DFT results

formula & space group & system & method & remark & surface energy [J/m²] \\
\hline
V9Cu & Cmmm & (010) surface, 4.0 Å film & HSE03 & doubtful: it includes the strain energy of another functional's geometry & 2.46 \\
Ca2Ga3Ru & P6_3/mmc & (10-10) surface, slab thickness = 14.2 Å & PET-OMAD-S (machine-learned potential) & - & 0.76 \\